Computed values

Compound	Symmetry	Theory	Remark	Net magnetic moment [μB/atom]
SrPdAs	P63/mmc	r2SCAN	-	0.00
monoclinic Cu2SiS3	Cc	r2SCANh	-	0.00
Pr2BiN	P4/nmm	r2SCAN	4f moments left out	0.00
orthorhombic CuGeO₃	Pmma	r2SCAN+U+rVV10	-	0.00
KNbO2(SeO4)·H2O	P21/c	HSE06	-	0.00
orthorhombic Mn₈Sn₅	Pnma	r2SCAN	the magnetic order is undecided	0.01
cubic La₃Lu₂Ga₃O₁₂	Ia-3d	r2SCAN	-	0.00
orthorhombic SnO	Pca2₁	r2SCAN+rVV10	-	0.00
hexagonal LaAuSn	P6₃mc	r2SCAN+rVV10	-	0.00
TaBO4	I41/amd	rev-vdW-DF2	-	0.00
orthorhombic perovskite BaPbO₃	-	r2SCAN	-	0.00
perovskite ZnGeO₃	Pnma	HSE06	-	0.00
tapiolite FeTa₂O₆	-	r2SCAN	-	0.00
rhombohedral Li₈RhO₆	R-3	r2SCAN	-	0.00
orthorhombic La₄PtSe₃	Cmmm	r2SCAN+rVV10	-	0.00
triclinic Ag₂CdZn₃Ga₂S₈	P1	r2SCAN+rVV10	-	0.00
Cu3HfTe4	Pmc21	rev-vdW-DF2	-	0.00
CdIn3AsTe4	P1	HSE06	-	0.00
trigonal GeTe₂	P-3m1	optB86b-vdW	-	0.00
tetragonal ReAlGe	P4/nmm	r2SCAN	-	0.00
Ba2GeP2	P21/c	r2SCAN	-	0.00
PbTi3O7	P21/m	HSE06	-	0.00
hexagonal Sc₂AsSe	P6₃/mmc	r2SCAN	-	0.00
monoclinic Li₂Cd₅O₅	C2/m	r2SCAN	-	0.00
RbYAs4O12	C2/c	r2SCAN+rVV10	-	0.00
orthorhombic Y₃Pt₂Ga₉	Immm	r2SCAN	-	0.00
wurtzite-stannite Cu2CdGeS4	Pmn21	HSE06	-	0.00
Re4As6Se3	R3m	r2SCAN	-	0.00
hexagonal Ti₁₀Si₃As₃	P-62m	r2SCAN	-	0.00
cubic In₄Sb₃P	P-43m	r2SCAN+rVV10	-	0.00
tetragonal Pd₄Pt₅	I4/mmm	r2SCAN+rVV10	the magnetic order is undecided	0.24
rhombohedral Zr₂Ta₂C₃	R-3m	r2SCAN	-	0.00